Computed values

* NiGeO$_{2}$ (C2/m): r²SCAN+U ρ 5.95 g/cc, decomposition energy (negative if stable) 546 meV/atom
* CdAlSbS (Pca2$_{1}$): r²SCAN+rVV10 ρ 4.56 g/cc, decomposition energy (negative if stable) 46 meV/atom, cohesive energy of the solid 3.28 eV per atom